First-principles data

Within DFT-HSE06, Cs3LaY2S6 (space group Cm) (remark: doubtful) is found to have a hole conductivity effective mass (directional harmonic mean) of 0.775 mₑ.

Within rMS-RPBEl, LaCu2BiO2Se2 (space group P4mm) (remark: doubtful: the gap is so narrow that the bands may be inverted) is found to have a hole conductivity effective mass (directional harmonic mean) of 1.008 mₑ.

Ga₂Al₄AsSb₅ (space group P3m1) was studied in DFT-PBEsol (remark: doubtful: the gap is so narrow that the bands may be inverted), where its hole conductivity effective mass (directional harmonic mean) equals 0.095 mₑ.

GaAl3AsP2Sb (space group Cm) was studied in optPBE-vdW, where its hole conductivity effective mass (directional harmonic mean) equals 0.217 mₑ, its highest Γ-point phonon frequency of the simulation cell equals 387.6 cm-1 and its enthalpy of mixing ΔH_mix from the R3m end members GaAl₃P₃Sb and GaAl₃As₃Sb equals 3.362 meV atom⁻¹.

RbNaTeBr₆ (space group P312) was studied in DFT-HSE06 (remark: doubtful), where its hole conductivity effective mass (directional harmonic mean) equals 4.942 mₑ.

HgPb₃Se₃Te (space group R3m) was studied in DFT (LDA), where its hole conductivity effective mass (directional harmonic mean) equals 0.327 mₑ.

Within DFT-r2SCAN, Ca₂C₄N₄SeS₃ (space group P1) (remark: doubtful) is found to have a hole conductivity effective mass (directional harmonic mean) of 1.421 mₑ.

Within HLE17, SbNTe (space group P2₁/c) (remark: doubtful) is found to have a hole conductivity effective mass (directional harmonic mean) of 0.337 mₑ.

Within DFT-r2SCAN, Cd₆Te₅Se (space group P31m) is found to have a hole conductivity effective mass (directional harmonic mean) of 0.251 mₑ and a highest Γ-point phonon frequency of the simulation cell of 171.5 cm-1.

Within DFT-r2SCAN, Sr₃VAsO₈ (space group R3m) (remark: doubtful) is found to have a hole conductivity effective mass (directional harmonic mean) of 2.291 mₑ.

the lanthanum gold fluoride LaAu₅F₈ (space group I4̄m2) was studied in DFT-r2SCAN, where its hole conductivity effective mass (directional harmonic mean) equals 1.860 mₑ.

KNa₃H₂O₂Cl₂ (space group Pm) was studied in DFT (LDA) (remark: doubtful), where its hole conductivity effective mass (directional harmonic mean) equals 2.829 mₑ.

Mg₂Si₂PSb₃ (space group C2) was studied in LAK, where its hole conductivity effective mass (directional harmonic mean) equals 0.265 mₑ.

Cd₄ZnSeTe₄ (space group R3m) was studied in DFT-r2SCAN, where its hole conductivity effective mass (directional harmonic mean) equals 0.226 mₑ.

NiSe₆IBr (space group P1) was studied in MS1 (remark: doubtful), where its hole conductivity effective mass (directional harmonic mean) equals 1.813 mₑ.

Within DFT-PBEsol, SnHf₂SiO₈ (space group P2/m) is found to have a hole conductivity effective mass (directional harmonic mean) of 1.886 mₑ, a VRH shear modulus G of 103.5 GPa, an aggregate Young's modulus Y (VRH) of 268.6 GPa, a VRH Poisson's ratio of 0.298 and an isotropic aggregate V_P of 6.801 km/s.